Computed values

| compound | symmetry | method | volume [Å³/atom] |
|---|---|---|---|
| RuRh2In2Ga | I4/mmm | HSE06 | 15 |